Within DFT (r2SCAN), SrZnAsF (P4/nmm) (remark: no self-trapped carrier was found) is found to have a self-trapping energy for holes of 0.00 eV.
Hf3Ru3SiAs2 (P-62m) was studied in DFT (r2SCAN), where its average volume per atom equals 15.8 Å^3/atom.
Within DFT (r2SCAN), the V(W)⁰ defect in gamma-Fe2WO6 (W-rich conditions) is found to have a formation energy of 12.92 eV.
The (111) surface of Sc2N (Fd-3m) was studied in DFT (r2SCAN), where its surface energy equals 1.82 J m-2.
a (10-14)-oriented YZnPO surface (R-3m) was studied in DFT (r2SCAN), where its surface energy equals 0.68 J m-2.
Within DFT (r2SCAN), ScAlCO (R-3m) is found to have a calculated minimum vertical gap between the valence and conduction bands of 1.46 eV.
In4As3P (Pmm2) was studied in DD-r²SCANH with spin-orbit coupling, where its E_g^dir − E_g (DD-r2SCANH) equals 0.00 eV.
Hf3ZrN (P2/m) was studied in r²SCAN+rVV10, where its bulk elastic modulus equals 143 GPa.
The (111) surface of Pd3Se (Cmcm) was studied in DFT (r2SCAN), where its surface energy equals 0.87 J m-2.
Within DFT (r2SCAN), ZrNiZn4 (Pmma) is found to have a theoretical density of 7.68 g cm⁻³, an E_hull (compound itself excluded from the hull) of 25 meV/atom, a cohesive energy of 2.99 eV per atom and a N(E_F) of 0.47 per eV per atom.
Within DFT (r2SCAN), the O(i) defect in Sc5Zr3N8 (R-3m) is found to have an E_bind (single O interstitial) of 0.42 eV, a V(host + one O atom) − V(host) of 12.7 Å³ and a M_tot(host cell + one O atom) − M_tot(host cell) of 0.00 μ_B.
ScZr2N2 (R-3m) was studied in DFT (r2SCAN), where its G equals 105 GPa and its Young's modulus of elasticity equals 262 GPa.
Zr2B (R-3m) was studied in r²SCAN+rVV10, where its bulk elastic modulus equals 127 GPa.
Within r²SCAN+rVV10, sulvanite-type Cu3VTe4 (remark: without LO-TO splitting) is found to have a highest-frequency Γ mode without LO–TO splitting of 294 cm-1.
LaZr4Se8 (R-3m) was studied in DFT (r2SCAN), where its heat of formation equals -1.73 eV per atom.
Ca2IrSn2 (C2/m) was studied in DFT (r2SCAN), where its theoretical density equals 6.66 g cm⁻³, its E_hull (compound itself excluded from the hull) equals 2 meV/atom, its cohesive energy equals 4.23 eV per atom and its N(E_F) equals 0.53 per eV per atom.
The (102) surface of TiB (Pnma) was studied in DFT (r2SCAN), where its work function equals 4.20 eV.
a (10-14)-oriented Mn3C2 surface (R-3c) was studied in DFT (r2SCAN), where its surface energy equals 2.07 J m-2.
AgCu2SbTe4 (I-42m) was studied in DFT (r2SCAN), where its heat of formation equals -0.08 eV per atom.
ordered Pb2Hf0.125Ti0.875O4 (Cm) was studied in r²SCANh, where its calculated band gap in the presence of spin-orbit coupling equals 3.35 eV and its theoretical density equals 7.14 g cm⁻³.
a (0001)-oriented Hf2SiSe2 surface (R-3m) was studied in r²SCAN+rVV10, where its surface energy equals 0.19 J m-2.
Within hybrid DFT (HSE06), Mn2Ti3O8 (C2/m) is found to have a highest magnetic moment on any atom of 4.23 μ_B, a magnetization of 0.00 T and an energy by which FM order is favored over the best competing order of -3 meV per magnetic atom.
Within hybrid DFT (HSE06), PbGa2O5 (Cmcm) is found to have an average volume per atom of 12.4 Å^3/atom.
Bi8Te3 (R-3m) was studied in DFT (r2SCAN), where its theoretical density equals 8.54 g cm⁻³, its E_hull (compound itself excluded from the hull) equals 5 meV/atom, its cohesive energy equals 2.39 eV per atom and its N(E_F) equals 0.06 per eV per atom.